According to vdW-DF, P substituting for N (next to 1 Nb and 5 Ti) in Ti4Nb3C3N4 (I4mm) (12.5% P) has a mean density of states in a window of roughly ±0.4 eV centred on E_F of 0.425 states/eV per atom.
At the r2SCAN level, the Bi_Rh[0] defect in Ti-Rh-Bi compound Ti₄RhBi₂ (C2/c) (28-atom cell) shows a mean density of states in a window of roughly ±0.4 eV centred on E_F of 1.005 states/eV per atom.
At the r2SCAN+SOC level, the As_Mg defect in hexagonal magnesium diboride (1 in 18) shows a mean density of states in a window of roughly ±0.4 eV centred on E_F of 0.208 states/eV per atom.
At the LDA level, LuScMn₄C₄ (lutetium scandium manganese carbide) (F222) shows a mean density of states in a window of roughly ±0.4 eV centred on E_F of 0.733 states/eV per atom.